DFT results

Q: What does PBEsol+SOC give for Au9VNb2 in No. 164 (remark: doubtful: a missing or small moment may come from starting with too little spin, or none)?
A: The density of states within about 0.4 eV of the Fermi level is 1.395 states/eV per atom and the largest spin moment on one atom is 2.522 μB.

Task: estimate the PET-OMAD-S (machine-learned potential) result for AlPd2La in No. 166.
Answer: volume 20.3 Å³ per atom

Q: What does PET-OMat-S (machine-learned potential) give for TaLuSe4 in No. 15?
A: The shear modulus (Hill average) is 25.66 GPa, the Young's modulus (Hill average) is 67.23 GPa, the highest zone-centre vibration of the computed cell is 255.6 cm⁻¹, the Poisson's ratio (Hill average) is 0.310, the longitudinal speed of sound in a polycrystal is 3.506 km/s and the transverse speed of sound in a polycrystal is 1.839 km/s.

Q: What does DFT-PBEsol give for LiICl in No. 1?
A: The lowest optical phonon at the zone centre (negative if imaginary) is 14.66 cm⁻¹, the mean electronic relative permittivity is 3.549 and the long-wavelength refractive index (mean over directions) is 1.884.

Q: What does DFT-r2SCAN give for Cu4SnAs10 in R3m (on the lattice of Cu4SnP10) (remark: doubtful: the cells may differ in a second way, such as a distortion that only some of them made, so their differences needn't come from the stated change)?
A: The computed band gap is 0.00 eV.

Q: What does DFT-PBEsol give for SnGeSi2O8 in No. 65?
A: The bulk modulus is 250 GPa.

Q: What does DFT-r2SCAN give for YLa3As4 in No. 65 (remark: without LO-TO splitting)?
A: The highest zone-center phonon frequency is 184 cm⁻¹.

Q: What does DFT-r2SCAN give for Rb4OBrI in I4mm (remark: without LO-TO splitting)?
A: The highest zone-center phonon frequency is 252 cm⁻¹.

Q: What does r2SCAN-L give for Ag2Cu in P4/mmm (remark: doubtful: it includes the strain energy of another functional's geometry)?
A: The formation energy is 0.08 eV per atom.

Q: What does DFT-r2SCAN give for Ga5Al3Si4O20 in No. 1?
A: The computed band gap is 4.63 eV.

Task: estimate the DFT-PBEsol result for ordered Sr0.5Ca0.5Si2 in No. 164.
Answer: computed band gap 0.00 eV

Task: estimate the DFT-PBEsol result for Ca3As2P in No. 189 (-0.75% uniaxial strain along [0001]) (remark: without LO-TO splitting).
Answer: highest zone-center phonon frequency 396 cm⁻¹

Q: What does AM05 give for InNb5 in No. 123 (+1.2% biaxial strain in the (001) plane)?
A: The density of states within about 0.2 eV of the Fermi level is 0.754 states/eV per atom, the energy relative to the unstrained cell is 3.815 meV/atom and the mean in-plane stress, positive in tension is 3.157 GPa.

Task: estimate the HSE06+D3(BJ) result for Sn3S4Se2 in C2/m (-4.5% uniaxial strain along [010], other dimensions held).
Answer: computed band gap 1.10 eV

Task: estimate the PET-OMAD-S (machine-learned potential) result for SnPbGe3Si3 in Pm (+1% biaxial strain in the (001) plane).
Answer: volume 25.1 Å³ per atom

Q: What does WC give for PbGe8Si3 in No. 156 (+2.25% shear strain between [1-100] and [11-20])?
A: The computed band gap is 0.00 eV.

Q: What does DFT-r2SCAN give for Ga4B3P7 in No. 160 (on the lattice of Ga4B3As7)?
A: The mean distance to the nearest neighbour is 2.192 Å and the mean distance from the P site to its first shell of neighbours is 2.283 Å.

Task: estimate the HSE06+D3(BJ) result for AuSbS2 in No. 62.
Answer: volume 22.0 Å³ per atom

Q: What does HSE06+BSE give for Ne in Pm-3n?
A: The binding energy of the lowest direct exciton is 3.970 eV, the energy of the lowest bright exciton is 10.45 eV and the refractive index at 589 nm with excitons is 1.149.
Experimentally, Ne (solid) has an exciton binding energy of 4.22 eV (n=1 bulk exciton, J=3/2, gap minus n=1 energy).

Q: What does r2SCAN-L give for Sc2LaO4I in No. 123?
A: The volume is 17.1 Å³ per atom.

Task: estimate the DFT-PBEsol result for SnGe2SiS8 in No. 81.
Answer: density 3.156 g/cm³, mean distance to the nearest neighbour 2.204 Å, lattice constant a 5.603 Å, lattice constant c 9.195 Å and mean distance from the S site to its 2 nearest neighbours 2.255 Å

Task: estimate the DFT-r2SCAN result for Mn2Ti in No. 139 (remark: without LO-TO splitting).
Answer: highest zone-center phonon frequency 333 cm⁻¹

Q: What does MACE-MPA-0 (machine-learned potential) give for Ru4Mo3V in No. 187?
A: The shear modulus (Hill average) is 64.94 GPa, the Young's modulus (Hill average) is 179.5 GPa, the elastic constant C11 is 345.5 GPa, the elastic constant C12 is 201.1 GPa, the elastic constant C13 is 192.9 GPa and the elastic constant C33 is 423.6 GPa.

Task: estimate the DFT-r2SCAN result for Rh5Ti in No. 65 (+2% uniaxial strain along [001]).
Answer: density of states within about 0.2 eV of the Fermi level 1.032 states/eV per atom, energy relative to the unstrained cell 4.355 meV/atom and uniaxial stress, positive in tension 5.013 GPa

Task: estimate the DFT-PBEsol result for ZnPrLaCa in No. 139 (remark: doubtful).
Answer: volume 30.8 Å³ per atom

Q: What does DFT-HSE06 give for Cd5OSe4 in I-4m2 (remark: without LO-TO splitting)?
A: The highest zone-center phonon frequency is 323 cm⁻¹.

Q: What does DFT-r2SCAN give for Sn2Zn2As3Sb in No. 5?
A: The formation energy is -0.21 eV per atom.

Task: estimate the GFN1-xTB (tight binding) result for CGe4Si in No. 156.
Answer: volume 20.4 Å³ per atom

Q: What does DFT-HSE06 give for GaPtRhHf in No. 119?
A: The computed band gap is 0.00 eV.

Q: What does DFT (LDA) give for Sr3SeTe2 in No. 164?
A: The elastic constant C13 is 31.07 GPa, the elastic constant C33 is 65.54 GPa, the elastic constant C44 is 36.12 GPa, the Poisson's ratio (Hill average) is 0.248, the longitudinal speed of sound in a polycrystal is 3.902 km/s and the transverse speed of sound in a polycrystal is 2.258 km/s.

Task: estimate the rSCAN result for BeTe in No. 225.
Answer: volume 19.3 Å³ per atom

Q: What does DFT-HSE06 give for AlTa4Ge in No. 97 (remark: without LO-TO splitting)?
A: The highest zone-center phonon frequency is 429 cm⁻¹.